Simulation summary

- Al2NP (space group R3m): vdW-DF (remark: doubtful: it includes the strain energy of another functional's geometry) heat of formation -0.9 eV atom⁻¹
- In3BN4 (space group P-43m, #215): PBE (remark: doubtful: it includes the strain energy of another functional's geometry) heat of formation 0.1 eV atom⁻¹
- ordered Mo0.5W0.5O3 (space group P4mm, #99): rSCAN (remark: doubtful: it includes the strain energy of another functional's geometry) heat of formation -2.2 eV atom⁻¹
- W3Au (space group Fm-3m): PBE heat of formation 0.6 eV atom⁻¹
- lanthanum zinc germanide (La2Zn6Ge3) (space group P-62m, #189): PBEsol heat of formation -0.5 eV atom⁻¹
- Mn2Fe3 (space group Fmmm): PET-OMat-S (machine-learned potential) heat of formation 0.1 eV atom⁻¹
- ordered CdSe0.5S0.5 (space group Pmn21, #31): PET-MAD-S 1.6+D3(BJ) (machine-learned potential) heat of formation -0.8 eV atom⁻¹
- columbium carbide (NbC) (space group P63/mmc, #194): PBE (remark: doubtful: it includes the strain energy of another functional's geometry) heat of formation -0.5 eV atom⁻¹ [experiment: NbC (Fm-3m): formation enthalpy -134.9 kJ/mol (298 K)]
- silver monochloride (AgCl) (space group P63mc, #186): PBEsol heat of formation -0.4 eV atom⁻¹ [experiment: AgCl (chlorargyrite, Fm-3m): formation enthalpy -127.1 kJ/mol (298.15 K)]
- ordered AgCl0.6Br0.4 (space group Immm, #71): PET-OMAD-S (machine-learned potential) heat of formation -0.4 eV atom⁻¹
- barium aluminum silicide (BaAl2Si2) (space group Pnma, #62): PET-OMAD-S (machine-learned potential) heat of formation -0.3 eV atom⁻¹
- GdCl3 (space group P63/m): PET-OMat-S (machine-learned potential) heat of formation -2.5 eV atom⁻¹ [experiment: formation enthalpy -245 kcal/mol, or -2.66 eV/atom (298 K)]
- In10Al2AsPSb10 (space group P1): MS2 (remark: doubtful: it includes the strain energy of another functional's geometry) heat of formation -0.1 eV atom⁻¹
- magnesium tin arsenide (Mg2Sn2As3) (space group R3m, #160): r2SCAN (remark: doubtful: it includes the strain energy of another functional's geometry) heat of formation -0.3 eV atom⁻¹
- zirconium tantalum vanadium silicide (ZrTaVSi6) (space group P2, #3): LDA+SOC (remark: doubtful: it includes the strain energy of another functional's geometry) heat of formation -0.5 eV atom⁻¹
- ordered W0.5Mo0.5S2 (space group Pmma, #51): PET-OMat-S+D3(BJ) (machine-learned potential) heat of formation -1.0 eV atom⁻¹
- Sr2TiVO6 (space group P4/mmm): PBE heat of formation -3.0 eV atom⁻¹
- niobium tungsten molybdenum sulfide (NbWMo2S8) (space group Cm, #8): PBE+D3(BJ) heat of formation -1.1 eV atom⁻¹
- intermetallic Fe5Co4Pd (space group P4/mmm, #123): PBEsol heat of formation 0.0 eV atom⁻¹
- hafnium tungsten carbide (Hf4WC5) (space group Immm, #71): RPBE (remark: doubtful: it includes the strain energy of another functional's geometry) heat of formation -0.8 eV atom⁻¹
- yttrium indium aluminum oxide (YInAl6O12) (space group P1, #1): PBE heat of formation -2.8 eV atom⁻¹
- Al5InP2As3Sb (space group Cm): r2SCAN heat of formation -0.5 eV atom⁻¹
- 2H-molybdenum(IV) telluride, sheet, thickness 1 layer: rev-vdW-DF2 heat of formation -0.2 eV atom⁻¹
- lead tin iodide (PbSnI6) (space group R3, #146), sheet, thickness 1 layer: r2SCAN+D3(BJ) heat of formation -0.7 eV atom⁻¹